Calculations on the reaction Al(Me-amd)* → Al* + Me-amd* on Rh(111) (Me-amd: N,N'-dimethylacetamidinate) with harmonic transition-state theory on optB88-vdW//rev-vdW-DF2 (remark: the same calculation in rev-vdW-DF2 missed its lab check on barriers) yield a log10(k<sub>f</sub>/s⁻¹) at 200 °C of 2.0, a log10(k<sub>f</sub>/s⁻¹) at 300 °C of 3.4, a log10(k<sub>f</sub>/s⁻¹) at 400 °C of 4.4 and a log₁₀(k_−1/s⁻¹), reverse step, per site with θ = 1 for each reacting adsorbate, T = 300 °C of 10.3.
Calculations on the reaction Ta(HF)NF* → TaNF* + HF* on N-terminated ε-TaN(10-11) with harmonic transition-state theory on RPBE//rev-vdW-DF2 (remark: freeing the products takes more than this barrier; a reactant or product has no intact minimum) yield a log10(k<sub>f</sub>/s⁻¹) at 200 °C of 10.7, a log10(k<sub>f</sub>/s⁻¹) at 300 °C of 11.2 and a log10(k<sub>f</sub>/s⁻¹) at 400 °C of 11.5.
With harmonic transition-state theory on optB88-vdW//rev-vdW-DF2, we obtain for Si<sub>2</sub>H<sub>6</sub>* → SiH<sub>3</sub>SiH<sub>2</sub>* + H* on Ru(0001) already carrying 5.9 × 10¹⁴ O adatoms/cm² (cell cross-section 1.02 nm^2) (remark: the same calculation in rev-vdW-DF2 missed its lab check on clean surfaces' barriers; an adsorbate has partly split; it may split as it lands) a log10(k<sub>f</sub>/s⁻¹) at 200 °C of 12.9, a log10(k<sub>f</sub>/s⁻¹) at 300 °C of 12.9 and a log10(k<sub>f</sub>/s⁻¹) at 400 °C of 13.0.
Calculations on C<sub>2</sub>H<sub>5</sub>(ads) → CH<sub>3</sub>CH(ads) + H(ads) on Si-terminated NbSi<sub>2</sub>(10-12) with harmonic transition-state theory on RPBE//rev-vdW-DF2 yield a log10(k<sub>f</sub>/s⁻¹) at 200 °C of 4.9, a log10(k<sub>f</sub>/s⁻¹) at 300 °C of 6.3, a log10(k<sub>f</sub>/s⁻¹) at 400 °C of 7.3 and a log₁₀(k_−1/s⁻¹), reverse step, per site with θ = 1 for each reacting adsorbate, T = 300 °C of 8.2.
With harmonic transition-state theory on optB88-vdW//rev-vdW-DF2, we obtain for cyclo[C(CHCH<sub>3</sub>)CHCHCHCHCH](ads) + O(ads) → cyclo[C(CHCH<sub>2</sub>)CHCHCHCHCH](ads) + OH(ads) on Mo(110) (remark: the same calculation in rev-vdW-DF2 missed its lab check on barriers) a log10(k<sub>f</sub>/s⁻¹) at 200 °C, per site at unit coverages of 1.5, a log10(k<sub>f</sub>/s⁻¹) at 300 °C, per site at unit coverages of 3.5, a log10(k<sub>f</sub>/s⁻¹) at 400 °C, per site at unit coverages of 5.0 and a log₁₀(k_−1/s⁻¹), reverse step, per site with θ = 1 for each reacting adsorbate, T = 300 °C of 7.7.
With harmonic transition-state theory on RPBE//rev-vdW-DF2, we obtain for the reaction NO* → N* + O* on Ni/Si-terminated NiSi(010) (axes b < a < c) a log10(k<sub>f</sub>/s⁻¹) at 200 °C of 11.4, a log10(k<sub>f</sub>/s⁻¹) at 300 °C of 11.7, a log10(k<sub>f</sub>/s⁻¹) at 400 °C of 12.0 and a log₁₀(k_−1/s⁻¹), reverse step, per site with θ = 1 for each reacting adsorbate, T = 300 °C of -14.1.
With harmonic transition-state theory on RPBE//rev-vdW-DF2, we obtain for the reaction Ir(EtCp)(cod)* → Ir(cyclo[C(CHCH3)CHCHCHCH])(cod)* + H* on Ir(111) precovered with 7.4 O per nm² (1.61 nm² cell, cod: 1,5-cyclooctadiene) (remark: includes a transfer of charge that depends on the cell, and is probably overstated; may be too fast, as any rise to the separated fragments isn't counted; the reactant is unbound in this method, so this means little) a log10(k<sub>f</sub>/s⁻¹) at 200 °C of -0.7, a log10(k<sub>f</sub>/s⁻¹) at 300 °C of 1.7 and a log10(k<sub>f</sub>/s⁻¹) at 400 °C of 3.3.
Calculations on the reaction Ti(NH2)(Cp)* → Ti(NH2)* + (Cp)* on N/Ti-terminated TiN(100) with harmonic transition-state theory on r²SCAN+rVV10//rev-vdW-DF2 (remark: the same calculation in rev-vdW-DF2 missed its lab check on barriers) yield a log10(k<sub>f</sub>/s⁻¹) at 200 °C of -8.6, a log10(k<sub>f</sub>/s⁻¹) at 300 °C of -4.8, a log10(k<sub>f</sub>/s⁻¹) at 400 °C of -2.0 and a log₁₀(k_−1/s⁻¹), reverse step, per site with θ = 1 for each reacting adsorbate, T = 300 °C of 11.4.
Calculations on the reaction iPr-amd* + N2H4* → HiPr-amd* + NH2NH* on Cu(111) (HiPr-amd: N,N'-diisopropylacetamidine, iPr-amd: N,N'-diisopropylacetamidinate) with harmonic transition-state theory on r²SCAN+rVV10//rev-vdW-DF2 (remark: the same calculation in rev-vdW-DF2 missed its lab check on barriers) yield a log10(k<sub>f</sub>/s⁻¹) at 200 °C, per site at unit coverages of 6.5, a log10(k<sub>f</sub>/s⁻¹) at 300 °C, per site at unit coverages of 7.3, a log10(k<sub>f</sub>/s⁻¹) at 400 °C, per site at unit coverages of 7.9 and a log₁₀(k_−1/s⁻¹), reverse step, per site with θ = 1 for each reacting adsorbate, T = 300 °C of 7.1.
With harmonic transition-state theory on RPBE//rev-vdW-DF2, we obtain for the reaction NO* → N* + O* on Al-terminated Al3Ta(110) a log10(k<sub>f</sub>/s⁻¹) at 200 °C of 9.9, a log10(k<sub>f</sub>/s⁻¹) at 300 °C of 10.4, a log10(k<sub>f</sub>/s⁻¹) at 400 °C of 10.8 and a log₁₀(k_−1/s⁻¹), reverse step, per site with θ = 1 for each reacting adsorbate, T = 300 °C of -15.7.
Calculations on SiHF(ads) → SiH(ads) + F(ads) on Si-terminated CoSi<sub>2</sub>(111) with harmonic transition-state theory on optB88-vdW//rev-vdW-DF2 (remark: the same calculation in rev-vdW-DF2 missed its lab check on barriers) yield a log10(k<sub>f</sub>/s⁻¹) at 200 °C of 2.4, a log10(k<sub>f</sub>/s⁻¹) at 300 °C of 4.2, a log10(k<sub>f</sub>/s⁻¹) at 400 °C of 5.4 and a log₁₀(k_−1/s⁻¹), reverse step, per site with θ = 1 for each reacting adsorbate, T = 300 °C of 7.2.
Calculations on the carbon-depositing step CNH<sub>2</sub>* → NH<sub>2</sub>* + C* on the (111) face of nickel with harmonic transition-state theory on optB88-vdW//rev-vdW-DF2 (remark: the same calculation in rev-vdW-DF2 missed its lab check on barriers) yield a log10(k<sub>f</sub>/s⁻¹) at 200 °C of -6.9, a log10(k<sub>f</sub>/s⁻¹) at 300 °C of -3.6, a log10(k<sub>f</sub>/s⁻¹) at 400 °C of -1.2 and a log₁₀(k_−1/s⁻¹), reverse step, per site with θ = 1 for each reacting adsorbate, T = 300 °C of 3.0.
Calculations on the dissociation of adsorbed SiCl<sub>3</sub> into adsorbed SiCl<sub>2</sub> and Cl on W(110) with harmonic transition-state theory on RPBE//rev-vdW-DF2 yield a log10(k<sub>f</sub>/s⁻¹) at 200 °C of 11.1, a log10(k<sub>f</sub>/s⁻¹) at 300 °C of 11.3, a log10(k<sub>f</sub>/s⁻¹) at 400 °C of 11.5 and a log₁₀(k_−1/s⁻¹), reverse step, per site with θ = 1 for each reacting adsorbate, T = 300 °C of 6.7.
With harmonic transition-state theory on rev-vdW-DF2, we obtain for the reaction Ti(N(CH3)2)3(Cp)* → Ti(N(CH3)2)3* + (Cp)* on Si-terminated TiSi(210) (axes b < c < a) (remark: this method missed its lab check on barriers) a log10(k<sub>f</sub>/s⁻¹) at 200 °C of 5.4, a log10(k<sub>f</sub>/s⁻¹) at 300 °C of 6.6, a log10(k<sub>f</sub>/s⁻¹) at 400 °C of 7.5, a log₁₀(k_−1/s⁻¹), reverse step, per site with θ = 1 for each reacting adsorbate, T = 300 °C of -6.3 and a log10 γ at 300 °C, γ = reaction probability per gas-surface collision of -2.9.
With harmonic transition-state theory on r²SCAN+rVV10//rev-vdW-DF2, we obtain for the reaction CH3CHCH2* → CH3CHCH* + H* on Si-terminated NiSi2(111) (remark: the same calculation in rev-vdW-DF2 missed its lab check on barriers) a log10(k<sub>f</sub>/s⁻¹) at 200 °C of 0.1, a log10(k<sub>f</sub>/s⁻¹) at 300 °C of 2.4, a log10(k<sub>f</sub>/s⁻¹) at 400 °C of 4.0, a log₁₀(k_−1/s⁻¹), reverse step, per site with θ = 1 for each reacting adsorbate, T = 300 °C of 1.9 and a log10 γ at 300 °C, γ = reaction probability per gas-surface collision of -5.2.
Calculations on cyclo[C(CHCH<sub>3</sub>)CHCHCHCH](ads) + O(ads) → cyclo[C(CHCH<sub>2</sub>)CHCHCHCH](ads) + OH(ads) on Co(0001) with harmonic transition-state theory on rev-vdW-DF2 (remark: this method missed its lab check on barriers) yield a log10(k<sub>f</sub>/s⁻¹) at 200 °C, per site at unit coverages of 3.8, a log10(k<sub>f</sub>/s⁻¹) at 300 °C, per site at unit coverages of 5.4, a log10(k<sub>f</sub>/s⁻¹) at 400 °C, per site at unit coverages of 6.5 and a log₁₀(k_−1/s⁻¹), reverse step, per site with θ = 1 for each reacting adsorbate, T = 300 °C of 5.1.
Calculations on RuCl2(CO)3(ads) → RuCl2(CO)2(ads) + CO(ads) on RuAl(100) with Al termination with harmonic transition-state theory on r²SCAN+rVV10//rev-vdW-DF2 (remark: the same calculation in rev-vdW-DF2 missed its lab check on barriers; it probably has a faster way to split) yield a log10(k<sub>f</sub>/s⁻¹) at 200 °C of 4.6, a log10(k<sub>f</sub>/s⁻¹) at 300 °C of 5.8, a log10(k<sub>f</sub>/s⁻¹) at 400 °C of 6.6, a log₁₀(k_−1/s⁻¹), reverse step, per site with θ = 1 for each reacting adsorbate, T = 300 °C of 5.3 and a log10 γ at 300 °C, γ = reaction probability per gas-surface collision of 0.0.
Calculations on the reaction MoH2Cp2* → MoHCp2* + H* on Mo/N-terminated β-Mo2N(001) with harmonic transition-state theory on r²SCAN+rVV10//rev-vdW-DF2 (remark: the same calculation in rev-vdW-DF2 missed its lab check on barriers; it probably has a faster way to split) yield a log10(k<sub>f</sub>/s⁻¹) at 200 °C of 9.1, a log10(k<sub>f</sub>/s⁻¹) at 300 °C of 9.8, a log10(k<sub>f</sub>/s⁻¹) at 400 °C of 10.4, a log₁₀(k_−1/s⁻¹), reverse step, per site with θ = 1 for each reacting adsorbate, T = 300 °C of 11.0 and a log10 γ at 300 °C, γ = reaction probability per gas-surface collision of 0.0.
Calculations on AlH(acac)* decomposition to AlH* and acac* over Al/Ni-terminated NiAl(110) (acac: acetylacetonate) with harmonic transition-state theory on r²SCAN+rVV10//rev-vdW-DF2 (remark: the same calculation in rev-vdW-DF2 missed its lab check on barriers) yield a log10(k<sub>f</sub>/s⁻¹) at 200 °C of -4.2, a log10(k<sub>f</sub>/s⁻¹) at 300 °C of -1.1, a log10(k<sub>f</sub>/s⁻¹) at 400 °C of 1.1 and a log₁₀(k_−1/s⁻¹), reverse step, per site with θ = 1 for each reacting adsorbate, T = 300 °C of 9.5.
Calculations on the reaction Ti(cyclo[CCHCHCHCHCH])* → Ti* + cyclo[CCHCHCHCHCH]* on Al-terminated γ-TiAl(110) with harmonic transition-state theory on r²SCAN+rVV10//rev-vdW-DF2 (remark: the same calculation in rev-vdW-DF2 missed its lab check on barriers; the energy of spin polarization is rev-vdW-DF2's; no saddle was found on the path; the slab's lower magnetic state isn't used) yield a log10(k<sub>f</sub>/s⁻¹) at 200 °C of -6.9, a log10(k<sub>f</sub>/s⁻¹) at 300 °C of -3.1 and a log10(k<sub>f</sub>/s⁻¹) at 400 °C of -0.4.
With harmonic transition-state theory on RPBE//rev-vdW-DF2, we obtain for the reaction 2 NH2* → NH3* + NH* on Hf/N-terminated HfN(100) (remark: the program warned about an electronic state) a log10(k<sub>f</sub>/s⁻¹) at 200 °C, per site at unit coverages of 6.5, a log10(k<sub>f</sub>/s⁻¹) at 300 °C, per site at unit coverages of 8.1 and a log10(k<sub>f</sub>/s⁻¹) at 400 °C, per site at unit coverages of 9.2.
Calculations on the splitting of adsorbed Si<sub>3</sub>H<sub>8</sub> into adsorbed SiH<sub>3</sub>SiH<sub>2</sub>SiH<sub>2</sub> and one hydrogen adatom on the silicon-terminated (10-11) plane of hexagonal MoSi<sub>2</sub> with harmonic transition-state theory on rev-vdW-DF2 (remark: this method missed its lab check on barriers; the saddle has no imaginary mode on a rigid slab; the saddle is mainly another motion than the bond's breaking) yield a log10(k<sub>f</sub>/s⁻¹) at 200 °C of 9.0, a log10(k<sub>f</sub>/s⁻¹) at 300 °C of 9.5, a log10(k<sub>f</sub>/s⁻¹) at 400 °C of 9.9 and a log10 γ at 300 °C, γ = reaction probability per gas-surface collision of -2.5.
With harmonic transition-state theory on r²SCAN+rVV10//rev-vdW-DF2, we obtain for the reaction SiF<sub>2</sub>N(CH<sub>3</sub>)<sub>2</sub>* → N(CH<sub>3</sub>)<sub>2</sub>* + SiF<sub>2</sub>* on Si-terminated IrSi(011) (axes b < a < c) (remark: the same calculation in rev-vdW-DF2 missed its lab check on barriers) a log10(k<sub>f</sub>/s⁻¹) at 200 °C of 7.0, a log10(k<sub>f</sub>/s⁻¹) at 300 °C of 8.1, a log10(k<sub>f</sub>/s⁻¹) at 400 °C of 8.9 and a log₁₀(k_−1/s⁻¹), reverse step, per site with θ = 1 for each reacting adsorbate, T = 300 °C of 9.7.
With harmonic transition-state theory on RPBE//rev-vdW-DF2, we obtain for the reaction AlCpCl2* → AlCl2* + (Cp)* on Al/Sc-terminated Al3Sc(111) (remark: the surface itself rearranges; no saddle, as the path falls straight to the products) a log10(k<sub>f</sub>/s⁻¹) at 200 °C of 12.6, a log10(k<sub>f</sub>/s⁻¹) at 300 °C of 12.5, a log10(k<sub>f</sub>/s⁻¹) at 400 °C of 12.4, a log₁₀(k_−1/s⁻¹), reverse step, per site with θ = 1 for each reacting adsorbate, T = 300 °C of 6.1 and a log10 γ at 300 °C, γ = reaction probability per gas-surface collision of -0.2.
With harmonic transition-state theory on RPBE//rev-vdW-DF2, we obtain for the surface reaction Al(CH<sub>3</sub>CH(CH<sub>3</sub>)O)(C<sub>2</sub>H<sub>5</sub>)(ads) → Al(C<sub>2</sub>H<sub>5</sub>)(ads) + CH<sub>3</sub>CH(CH<sub>3</sub>)O(ads) on the Al termination of Al<sub>3</sub>Ti(110) (remark: the saddle has no imaginary mode on a rigid slab) a log10(k<sub>f</sub>/s⁻¹) at 200 °C of 6.5, a log10(k<sub>f</sub>/s⁻¹) at 300 °C of 7.5, a log10(k<sub>f</sub>/s⁻¹) at 400 °C of 8.3 and a log₁₀(k_−1/s⁻¹), reverse step, per site with θ = 1 for each reacting adsorbate, T = 300 °C of 9.0.
Calculations on the reaction SiH3CH2CHCH2* → SiH2CH2CHCH2* + H* on Co/Si-terminated CoSi(100) with harmonic transition-state theory on rev-vdW-DF2 (remark: this method missed its lab check on barriers; the barrier may be too low, as DFT didn't follow the whole path; it probably has a faster way to split) yield a log10(k<sub>f</sub>/s⁻¹) at 200 °C of 10.8, a log10(k<sub>f</sub>/s⁻¹) at 300 °C of 11.2, a log10(k<sub>f</sub>/s⁻¹) at 400 °C of 11.4, a log₁₀(k_−1/s⁻¹), reverse step, per site with θ = 1 for each reacting adsorbate, T = 300 °C of 7.1 and a log10 γ at 300 °C, γ = reaction probability per gas-surface collision of 0.0.
With harmonic transition-state theory on r²SCAN+rVV10//rev-vdW-DF2, we obtain for the reaction Me-amd* → CH3NC(CH3)NCH2* + H* on Al/Ir-terminated IrAl(110) (Me-amd: N,N'-dimethylacetamidinate) (remark: the same calculation in rev-vdW-DF2 missed its lab check on barriers) a log10(k<sub>f</sub>/s⁻¹) at 200 °C of 7.3, a log10(k<sub>f</sub>/s⁻¹) at 300 °C of 8.3, a log10(k<sub>f</sub>/s⁻¹) at 400 °C of 9.0 and a log₁₀(k_−1/s⁻¹), reverse step, per site with θ = 1 for each reacting adsorbate, T = 300 °C of 2.9.
Calculations on the surface reaction N<sub>2</sub>_ads → 2 N_ads at the Al/Rh-terminated (110) surface of RhAl with harmonic transition-state theory on optB88-vdW//rev-vdW-DF2 (remark: the same calculation in rev-vdW-DF2 missed its lab check on barriers; a much lower path may exist) yield a log10(k<sub>f</sub>/s⁻¹) at 200 °C of -20.3, a log10(k<sub>f</sub>/s⁻¹) at 300 °C of -14.8, a log10(k<sub>f</sub>/s⁻¹) at 400 °C of -10.8, a log₁₀(k_−1/s⁻¹), reverse step, per site with θ = 1 for each reacting adsorbate, T = 300 °C of -9.7 and a log10 γ at 300 °C, γ = reaction probability per gas-surface collision of -25.8.
With harmonic transition-state theory on r²SCAN+rVV10//rev-vdW-DF2, we obtain for the surface reaction RhF<sub>5</sub>* → RhF<sub>4</sub>* + F* on the Si-terminated MnP-type RhSi(011) surface (axes b < a < c) (remark: the same calculation in rev-vdW-DF2 missed its lab check on barriers; the saddle is mainly another motion than the bond's breaking; further bonds break past the saddle) a log10(k<sub>f</sub>/s⁻¹) at 200 °C of 11.0, a log10(k<sub>f</sub>/s⁻¹) at 300 °C of 11.2, a log10(k<sub>f</sub>/s⁻¹) at 400 °C of 11.4 and a log₁₀(k_−1/s⁻¹), reverse step, per site with θ = 1 for each reacting adsorbate, T = 300 °C of -9.7.